Computed values

Compound; Space group; Case; Method; Remark; Result
cubic hafnium monocarbide; Fm-3m, cubic; Ni on the C site (Ni_C); PBEsol on r2SCAN geometries; not checked against measurements; Ni impurity formation energy, referenced to bulk Ni and diamond 3.32 eV
Ta2C; P-3m1; Ga on Ta's site; optB86b-vdW on r2SCAN geometries; not checked against measurements; solution energy of Ga relative to bulk Ga and bulk Ta 2.70 eV